{"compound": "SrCa4Au2", "system": "(001) film, about 8 Å thick (on the ordered crystal's own axes), with Mg for the outermost Ca", "method": "PBEsol", "mean nearest-neighbour distance [angstrom]": 2.899, "thickness between the outermost atoms [angstrom]": 6.539, "shortest interatomic distance between a substituted site and the remainder of the film [angstrom]": 2.641}
{"compound": "ZnPS3", "space_group": "P-1", "system": "sheet, 1 layer", "method": "HSE06+D3", "mean nearest-neighbour distance [angstrom]": 2.070, "thickness between the outermost atoms [angstrom]": 4.130, "a-axis length [angstrom]": 5.973, "cell length b [angstrom]": 6.113}
{"compound": "TiAuZn2(110) surface", "space_group": "Fm-3m, No. 225", "system": "8.7 Å thin film", "method": "r2SCAN", "mean nearest-neighbour distance [angstrom]": 2.674, "slab thickness between the outermost nuclei [angstrom]": 7.606, "shortest interatomic distance [angstrom]": 2.633}
{"compound": "IrIn", "space_group": "C2/m", "system": "(100) surface, 12.0 Å film", "method": "PBEsol", "remark": "doubtful: the cells may differ in a second way, such as a distortion that only some of them made, so their differences needn't come from the stated change", "mean nearest-neighbour distance [angstrom]": 2.654, "slab thickness between the outermost nuclei [angstrom]": 13.23, "shortest interatomic distance [angstrom]": 2.590}
{"compound": "Ti3Ge(100) surface", "space_group": "Cmcm, No. 63", "system": "9.0 Å thin film", "method": "r2SCAN", "mean nearest-neighbour distance [angstrom]": 2.649, "slab thickness between the outermost nuclei [angstrom]": 8.627, "shortest interatomic distance [angstrom]": 2.609}
{"compound": "barium molybdate(VI)", "space_group": "P2_1/m, No. 11", "system": "(001) surface plane, 22.4 Å thin film", "method": "HSE06", "mean nearest-neighbour distance [angstrom]": 1.889, "slab thickness between the outermost nuclei [angstrom]": 20.25, "shortest interatomic distance [angstrom]": 1.737}
{"compound": "In2Ga3AsSb4", "space_group": "Imm2", "system": "(100) surface, 4.4 Å film", "method": "r2SCAN", "mean nearest-neighbour distance [angstrom]": 2.594, "slab thickness between the outermost nuclei [angstrom]": 3.393, "shortest interatomic distance [angstrom]": 2.392}
{"compound": "ordered Ga0.2Al0.8P0.2As0.8(010) surface", "space_group": "Cm, No. 8", "system": "8.0 Å thin film", "method": "HSE06", "mean nearest-neighbour distance [angstrom]": 2.397, "slab thickness between the outermost nuclei [angstrom]": 6.513, "shortest interatomic distance [angstrom]": 2.324}
{"compound": "CaV3O8(110) surface", "space_group": "C2/m, No. 12", "system": "4.7 Å thin film", "method": "r2SCAN", "mean nearest-neighbour distance [angstrom]": 1.769, "slab thickness between the outermost nuclei [angstrom]": 3.070, "shortest interatomic distance [angstrom]": 1.630}
{"compound": "ordered Cd0.5Zn0.5Te(110) surface", "space_group": "Pmc2_1, No. 26", "system": "7.7 Å thin film", "method": "HSE06", "mean nearest-neighbour distance [angstrom]": 2.645, "slab thickness between the outermost nuclei [angstrom]": 5.671, "shortest interatomic distance [angstrom]": 2.547}
{"compound": "Hf2In5", "system": "(100) surface slab, ca. 10 Å thick, outermost indium exchanged for zinc", "method": "PBEsol", "mean nearest-neighbour distance [angstrom]": 2.883, "thickness between the outermost atoms [angstrom]": 8.844, "shortest interatomic distance between a substituted site and the remainder of the film [angstrom]": 2.657}
{"compound": "YScAu2Ga2(11-20) surface", "space_group": "P-3m1, No. 164", "system": "6.6 Å thin film", "method": "r2SCAN", "mean nearest-neighbour distance [angstrom]": 2.712, "slab thickness between the outermost nuclei [angstrom]": 4.899, "shortest interatomic distance [angstrom]": 2.569}
{"compound": "BaCu2Ga5(010) surface", "space_group": "Immm, No. 71", "system": "7.1 Å thin film", "method": "r2SCAN", "mean nearest-neighbour distance [angstrom]": 2.556, "slab thickness between the outermost nuclei [angstrom]": 5.941, "shortest interatomic distance [angstrom]": 2.345}
{"compound": "BaPtBi3(010) surface", "space_group": "Pmn2_1, No. 31", "system": "6.5 Å thin film", "method": "r2SCAN", "mean nearest-neighbour distance [angstrom]": 2.915, "slab thickness between the outermost nuclei [angstrom]": 4.751, "shortest interatomic distance [angstrom]": 2.767}
{"compound": "AuAsTe", "space_group": "Pca21", "system": "sheet, 1 layer", "method": "HSE06+D3", "mean nearest-neighbour distance [angstrom]": 2.532, "thickness between the outermost atoms [angstrom]": 5.535, "a-axis length [angstrom]": 5.993, "cell length b [angstrom]": 6.164}
{"compound": "ZrTiSi", "system": "(001) surface slab, ~7 Å thick, indexed on the ordered crystal's axes, outermost Zr replaced by V", "method": "PBEsol", "mean nearest-neighbour distance [angstrom]": 2.643, "thickness between the outermost atoms [angstrom]": 4.085, "shortest interatomic distance between a substituted site and the remainder of the film [angstrom]": 2.643}